tetragonal lithium magnesium titanium oxide Li2MgTiO4 [I-4m2, tetragonal] by HSE06 hybrid DFT => computed band gap 3.55 eV
rhombohedral Sr2AsI(11-20) surface [R-3m, rhombohedral], thickness t = 13.7 Å by r2SCAN meta-GGA => computed band gap 1.51 eV
wolframite-type scandium tantalate, Ag_Sc center, substituted fraction x = 1/4 by r2SCAN+D3(BJ) => energy of substitution 10.94 eV
tetragonal calcium platinum nickel germanide Ca2Pt4NiGe3 [P-4m2, tetragonal], neutral V_Ca center, 30-atom host supercell by DFT (PBEsol) => near-Fermi-level density of states (DOS, window half-width ≈ 0.4 eV) 0.609 states/eV per atom
orthorhombic AgAlTe2 (silver aluminium telluride) [Pmn21, orthorhombic], (110) slab, thickness t = 7.9 Å by SevenNet-0 (machine-learned potential) => surface energy σ 0.14 J/m2
WReSe4 [Pmmn], sheet, 2 layers by rVV10 => near-Fermi-level density of states (DOS, window half-width ≈ 0.2 eV) 0.439 states/eV per atom
Sr2Ni3 [Cmce], (110) surface, 6.7 Å film by mBEEF => vacuum work function 2.79 eV
orthorhombic U-Pt compound UPt(001) surface [Cmcm, orthorhombic], thickness t = 9.9 Å by DFT (PBEsol) => vacuum work function 3.81 eV
Pd2ZnIn [Fm-3m] by MACE-MPA-0 (machine-learned potential) => atomic volume 16.3 Å³ per atom
L12 Ni3Sn, Zn_Sn center, substituted fraction x = 1/8 by DFT (PBEsol) => near-Fermi-level density of states (DOS, window half-width ≈ 0.4 eV) 0.995 states/eV per atom
cubic AlN (aluminum nitride) [F-43m, cubic], Co_Al center, doped with 3.7% cobalt by r2SCAN meta-GGA => a 4.374 Å, ⟨dNN⟩ (dopant site, 4-fold coordination) 1.941 Å, per-atom volume change ΔV/V0 0.264 %
monoclinic magnesium zinc oxide Mg3ZnO4 [C2/m, monoclinic], neutral V_Mg center (site 3 of 3), 32-atom host supercell by EV93 (remark: doubtful: the moment doesn't fit the electron count, so bands are partly filled on this k-mesh) => computed largest gap near EF 3.196 eV, computed energy separation between the highest filled and lowest empty states 0.000 eV
Ga6Al2N5As3 [P1], neutral Ga-on-Al antisite (next to 4 N), 32-atom cell by HSE06 hybrid DFT => near-Fermi-level density of states (DOS, window half-width ≈ 0.4 eV) 0.028 states/eV per atom
monoclinic indium gallium aluminum antimonide InGa2Al3Sb6 [Cm, monoclinic], neutral In_Ga center (site 2 of 2), 36 atoms per supercell, pure elements as reference by r2SCAN meta-GGA => defect formation enthalpy ΔHf 0.06 eV
tetragonal Ni-Ag compound NiAg8 [I4/mmm, tetragonal] by PET-OMat-S (machine-learned potential) (remark: without LO-TO splitting) => maximum zone-center phonon frequency (no LO-TO splitting) 158 cm⁻¹
ζ′-Au5Sn, Sb_Au center (next to 9 Au and 3 Sn), substituted fraction x = 1/20 by DFT (PBEsol) (remark: doubtful) => near-Fermi-level density of states (DOS, window half-width ≈ 0.4 eV) 0.284 states/eV per atom
rhombohedral tantalum titanium carbide Ta4TiC5 [R-3m, rhombohedral], B_C center (site 2 of 3), substituted fraction x = 1/20 by r2SCAN meta-GGA => a 3.145 Å, unit cell dimension c 38.43 Å, ⟨dNN⟩ (dopant site, 6-fold coordination) 2.242 Å, per-atom volume change ΔV/V0 0.407 %
L10 FeNi [P4/mmm], (110) surface, 5.2 Å film by SevenNet-0 (machine-learned potential) => surface energy σ 2.12 J/m2
tetragonal Y-Rh-Zn compound YRh2Zn2(100) surface [P4/mbm, tetragonal], thickness t = 14.4 Å by r2SCAN meta-GGA => vacuum work function 4.36 eV
orthorhombic Au-Ag-Cu compound Au6Ag5Cu [Immm, orthorhombic], neutral Cu_Ag center (site 1 of 3), 36 atoms per supercell, pure elements as reference by MACE-MPA-0 (machine-learned potential) => defect formation enthalpy ΔHf 0.22 eV
trigonal hafnium zirconium titanium nitride HfZr4TiN6 [P3m1, trigonal], neutral V_N center (site 6 of 6), 36-atom host supercell by r2SCAN meta-GGA => average outward displacement of the defect's nearest neighbors 0.047 Å, max. displacement of host atoms 0.060 Å
Ru2Ir2CuAl3 [R-3m], (10-10) surface, 3.6 Å film by DFT-LDA => near-Fermi-level density of states (DOS, window half-width ≈ 0.2 eV) 0.972 states/eV per atom
tetragonal CsCuBr3 (cesium copper tribromide) [I4/mmm, tetragonal], neutral V_Br center (site 2 of 2), 30 atoms per supercell, pure elements as reference by HSE06 hybrid DFT (remark: doubtful: it includes the strain energy of another functional's geometry) => defect formation enthalpy ΔHf -0.14 eV
YZr3Al8 [R3m], neutral B interstitial, 36-atom cell, from the pure elements by DFT (PBEsol) => defect formation enthalpy ΔHf 1.93 eV
CrBr2 [P42/mnm], (001) surface, 5.6 Å film by HSE06 hybrid DFT => valence band maximum below the vacuum level 6.84 eV
tetragonal Y-Sc-Ag-Cu compound YScAgCu(110) surface [P4mm, tetragonal], thickness t = 7.2 Å by r2SCAN+SOC => near-Fermi-level density of states (DOS, window half-width ≈ 0.2 eV) 0.822 states/eV per atom
Y7Pt3 [P63mc], neutral C interstitial, 40-atom cell by DFT (PBEsol) => near-Fermi-level density of states (DOS, window half-width ≈ 0.4 eV) 1.230 states/eV per atom
Pd2PtSn2 [Cmc21], (100) surface, 6.5 Å film by DFT-LDA (remark: doubtful: it includes the strain energy of another functional's geometry) => surface energy σ 1.50 J/m2
KLi2LuSb2 [P-3m1], (11-20) surface, 4.6 Å film by HSE06 hybrid DFT => surface energy σ 0.53 J/m2
Rh2Ga2Ge [P-3m1], neutral Ge vacancy, 30-atom cell by DFT (PBEsol) => near-Fermi-level density of states (DOS, window half-width ≈ 0.4 eV) 0.548 states/eV per atom
tetragonal Co-Al compound CoAl4 [I4/mmm, tetragonal], neutral V_Al center (13-fold site), 25-atom host supercell by AM05 => near-Fermi-level density of states (DOS, window half-width ≈ 0.4 eV) 0.461 states/eV per atom
trigonal hafnium tungsten nitride HfWN(11-20) surface [P3m1, trigonal], thickness t = 4.7 Å by r2SCAN meta-GGA => ⟨dNN⟩ 2.074 Å, slab thickness between the outermost nuclei 3.198 Å, shortest interatomic contact 2.035 Å